Simulation summary

## low-density a-InGaZnO$_4$ (ρ = 5.53 g/cm³), O atom (bonded to 2 In and 1 Zn; 3.80 Å from the defect) at an O vacancy holding two H (charge +2; as one H on metal and a hydroxyl; the missing O was bonded to 2 In and 2 Zn; nearest metals In at 1.9 Å, In at 2.1 Å, Zn at 2.4 Å, Zn at 3.1 Å and Ga at 3.6 Å)
r2SCAN meta-GGA results
remark: not checked against measurements; a learned potential made the glass; without the cell's charged background, about 0.2 eV higher per unit of positive charge; with the core hole its sign may differ
initial-state O 1s binding-energy shift (relative to its element's mean in the defect-free film): -0.25 eV
initial-state O 1s binding-energy shift (relative to the same atom without the defect): 0.20 eV

## a-InGaZnO (In:Ga:Zn = 4:1:1), O atom (neighbours Ga at 1.81 Å (which has 4 O), In at 2.13 Å (6 O), In at 2.18 Å (4 O); 2.62 Å from the defect) at an O vacancy holding one H (charge +1; as H on metal; the missing O was bonded to 3 In and 1 Ga; nearest metals In at 2.1 Å, Ga at 2.2 Å, In at 2.3 Å, In at 2.7 Å and Zn at 3.0 Å)
r2SCAN meta-GGA results
remark: not checked against measurements; a learned potential made the glass; without the cell's charged background, about 0.2 eV higher per unit of positive charge; with the core hole its sign may differ
initial-state O 1s binding-energy shift (relative to its element's mean in the defect-free film): -0.07 eV
initial-state O 1s binding-energy shift (relative to the same atom without the defect): 0.40 eV

## a-InGaZnO (In:Ga:Zn = 1:3:2), O atom (neighbours Ga at 1.80 Å (which has 4 O), Zn at 1.99 Å (4 O), In at 2.06 Å (4 O); 2.81 Å from the defect) at interstitial H (charge -1; as H on metal; nearest metals In at 1.8 Å, Ga at 2.7 Å, Ga at 2.7 Å, Zn at 2.8 Å and Zn at 2.9 Å)
r2SCAN meta-GGA results
remark: not checked against measurements; a learned potential made the glass; usually not the lowest form at this charge; without the cell's charged background, about 0.2 eV higher per unit of positive charge; with the core hole its sign may differ
initial-state O 1s binding-energy shift (relative to its element's mean in the defect-free film): -0.49 eV
initial-state O 1s binding-energy shift (relative to the same atom without the defect): -0.44 eV

## amorphous In-Ga-Zn oxide (In:Ga:Zn = 5:1:6), O atom (bonded to 2 In and 1 Zn; to 2 In and 2 Zn without the defect; 2.43 Å from the defect) at an O vacancy holding one H (charge +1; as H on metal; the missing O was bonded to 4 In; nearest metals In at 1.9 Å, In at 2.3 Å, In at 2.3 Å, In at 2.4 Å and In at 3.8 Å)
r2SCAN meta-GGA results
remark: not checked against measurements; a learned potential made the glass; without the cell's charged background, about 0.2 eV higher per unit of positive charge; with the core hole its sign may differ
initial-state O 1s binding-energy shift (relative to its element's mean in the defect-free film): 0.19 eV
initial-state O 1s binding-energy shift (relative to the same atom without the defect): 0.09 eV

## amorphous In-Ga-Zn oxide (In:Ga:Zn = 1:3:6), O atom (bonded to 2 Ga and 2 Zn; 2.63 Å from the defect) at an O vacancy holding one H (charge +1; as H on metal; the missing O was bonded to 1 In, 1 Ga and 2 Zn; nearest metals Ga at 1.9 Å, Zn at 2.0 Å, Zn at 2.4 Å, In at 2.8 Å and Zn at 3.6 Å)
r2SCAN meta-GGA results
remark: not checked against measurements; a learned potential made the glass; without the cell's charged background, about 0.2 eV higher per unit of positive charge; with the core hole its sign may differ
initial-state O 1s binding-energy shift (relative to its element's mean in the defect-free film): 0.65 eV
initial-state O 1s binding-energy shift (relative to the same atom without the defect): 0.13 eV

## amorphous In-Ga-Zn oxide (In:Ga:Zn = 2:2:1), O atom (bonded to 2 In and 1 Ga; 3.40 Å from the defect) at interstitial H (charge +1; as a hydroxyl; nearest metals Ga at 2.5 Å, Zn at 2.6 Å, In at 2.8 Å, In at 2.8 Å and In at 3.0 Å)
r2SCAN meta-GGA results
remark: not checked against measurements; a learned potential made the glass; without the cell's charged background, about 0.2 eV higher per unit of positive charge; with the core hole its sign may differ
initial-state O 1s binding-energy shift (relative to its element's mean in the defect-free film): -0.10 eV
initial-state O 1s binding-energy shift (relative to the same atom without the defect): 0.10 eV

## a-InGaZnO (In:Ga:Zn = 1:1:4), O atom (bonded to 2 In, 1 Ga and 1 Zn; 2.97 Å from the defect) at an O vacancy (charge +2; the missing O was bonded to 1 In and 3 Zn; nearest metals Zn at 2.0 Å, Zn at 2.3 Å, In at 2.4 Å, Zn at 2.6 Å and Zn at 3.3 Å)
r2SCAN meta-GGA results
remark: not checked against measurements; a learned potential made the glass; without the cell's charged background, about 0.2 eV higher per unit of positive charge; with the core hole its sign may differ
initial-state O 1s binding-energy shift (relative to its element's mean in the defect-free film): 0.34 eV
initial-state O 1s binding-energy shift (relative to the same atom without the defect): 0.12 eV

## a-InGaZnO (In:Ga:Zn = 1:1:2), O atom (bonded to 2 In and 2 Zn; 3.59 Å from the defect) at an O vacancy (charge 0; the missing O was bonded to 2 In and 2 Zn; nearest metals Zn at 1.7 Å, In at 2.0 Å, In at 2.1 Å, Zn at 2.4 Å and In at 3.2 Å)
r2SCAN meta-GGA results
remark: not checked against measurements; a learned potential made the glass; with the core hole its sign may differ
initial-state O 1s binding-energy shift (relative to its element's mean in the defect-free film): -0.21 eV
initial-state O 1s binding-energy shift (relative to the same atom without the defect): -0.03 eV

## amorphous indium zinc oxide with an atomic In:Zn ratio of 1:1, O atom (bonded to 2 In and 2 Zn; 2.78 Å from the defect) at an O vacancy holding two H (charge 0; as two H on metals; the missing O was bonded to 2 In and 1 Zn; nearest metals Zn at 1.9 Å, In at 2.0 Å, In at 2.1 Å, In at 3.1 Å and In at 3.4 Å)
r2SCAN meta-GGA results
remark: not checked against measurements; a learned potential made the glass; includes a lasting rearrangement of the glass; with the core hole its sign may differ
initial-state O 1s binding-energy shift (relative to its element's mean in the defect-free film): 0.09 eV
initial-state O 1s binding-energy shift (relative to the same atom without the defect): 0.16 eV

## a-InGaZnO (In:Ga:Zn = 10:1:1), O atom (bonded to 3 In and 1 Ga; 2.79 Å from the defect) at an O vacancy holding one H (charge -1; as H on metal; the missing O was bonded to 2 In and 1 Ga; nearest metals Ga at 2.0 Å, In at 2.7 Å, In at 3.0 Å, In at 3.1 Å and In at 3.4 Å)
r2SCAN meta-GGA results
remark: not checked against measurements; a learned potential made the glass; it may ionize in a larger cell; metals trap two of the electrons, and in HSE06 such forms are almost never as stable as charge +1; includes a lasting rearrangement of the glass; without the cell's charged background, about 0.2 eV higher per unit of positive charge; with the core hole its sign may differ
initial-state O 1s binding-energy shift (relative to its element's mean in the defect-free film): 0.35 eV
initial-state O 1s binding-energy shift (relative to the same atom without the defect): 0.29 eV

## amorphous gallium zinc oxide with an atomic Ga:Zn ratio of 2:1, O atom (neighbours Ga at 1.80 Å (which has 4 O), Ga at 1.90 Å (6 O), Zn at 1.99 Å (4 O)), pristine, quenched model 2
r2SCAN meta-GGA results
remark: not checked against measurements; a learned potential made the glass
initial-state O 1s binding-energy shift (relative to its element's mean in the defect-free film): -0.57 eV

## a-InGaZnO (In:Ga:Zn = 2:1:1), O atom (bonded to 2 In and 2 Zn; 3.27 Å from the defect) at an O vacancy holding one H (charge -1; as H on metal; the missing O was bonded to 3 In and 1 Zn; nearest metals Zn at 1.9 Å, In at 2.2 Å, In at 2.2 Å, In at 2.8 Å and Zn at 3.5 Å)
r2SCAN meta-GGA results
remark: not checked against measurements; a learned potential made the glass; it may ionize in a larger cell; metals trap two of the electrons, and in HSE06 such forms are almost never as stable as charge +1; without the cell's charged background, about 0.2 eV higher per unit of positive charge; with the core hole its sign may differ
initial-state O 1s binding-energy shift (relative to its element's mean in the defect-free film): -0.12 eV
initial-state O 1s binding-energy shift (relative to the same atom without the defect): 0.04 eV

## amorphous gallium zinc oxide with an atomic Ga:Zn ratio of 5:1, O atom (bonded to 4 Ga; 3.13 Å from the defect) at an O vacancy holding one H (charge -1; as H on metal; the missing O was bonded to 3 Ga; nearest metals Ga at 1.3 Å, Ga at 2.0 Å, Ga at 2.4 Å, Ga at 3.0 Å and Ga at 3.5 Å)
r2SCAN meta-GGA results
remark: not checked against measurements; a learned potential made the glass; metals trap two of the electrons, and in HSE06 such forms are almost never as stable as charge +1; without the cell's charged background, about 0.2 eV higher per unit of positive charge; with the core hole its sign may differ
initial-state O 1s binding-energy shift (relative to its element's mean in the defect-free film): -0.30 eV
initial-state O 1s binding-energy shift (relative to the same atom without the defect): -0.18 eV

## amorphous indium gallium oxide with an atomic In:Ga ratio of 3:1, O atom (bonded to 2 In and 1 Ga; to 3 In and 1 Ga without the defect; 2.78 Å from the defect) at interstitial H (charge -1; as H on metal; nearest metals In at 1.8 Å, In at 2.0 Å, Ga at 3.3 Å, Ga at 3.4 Å and Ga at 3.5 Å)
r2SCAN meta-GGA results
remark: not checked against measurements; a learned potential made the glass; usually not the lowest form at this charge; includes a lasting rearrangement of the glass; without the cell's charged background, about 0.2 eV higher per unit of positive charge; with the core hole its sign may differ
initial-state O 1s binding-energy shift (relative to its element's mean in the defect-free film): -0.13 eV
initial-state O 1s binding-energy shift (relative to the same atom without the defect): -0.33 eV

## a-In$_2$O$_3$, O atom (bonded to 3 In; to 4 In without the defect; 3.86 Å from the defect) at interstitial H (charge -1; as a hydroxyl; nearest metals In at 2.6 Å, In at 2.7 Å, In at 2.8 Å, In at 2.8 Å and In at 3.1 Å)
r2SCAN meta-GGA results
remark: not checked against measurements; a learned potential made the glass; it may ionize in a larger cell; metals trap two of the electrons, and in HSE06 such forms are almost never as stable as charge +1; includes a lasting rearrangement of the glass; without the cell's charged background, about 0.2 eV higher per unit of positive charge; with the core hole its sign may differ
initial-state O 1s binding-energy shift (relative to its element's mean in the defect-free film): -0.66 eV
initial-state O 1s binding-energy shift (relative to the same atom without the defect): -0.74 eV